Computed values

Compound	Case	Functional	Remark	Length of the new Cl-Sn bond in the product [Å]
fluorinated rutile SnO2(110), with 9.3 F per nm²	ligand transfer F* + HCl → Cl* + HF, which hands Cl to a top Sn atom (originally bonded to 5 O and 1 F), 1.29 nm² cell	r²SCAN+rVV10	sensitive to the slab's thickness	2.31